Q: What does r2SCAN+rVV10 give for an isolated Co adatom on one pseudomorphic Co layer grown on Cu(111) (remark: this method missed its lab check on metal adatoms; the added element's arrangement is assumed)?
A: The Ead, free-atom reference (negative for exothermic adsorption) is -4.406 eV.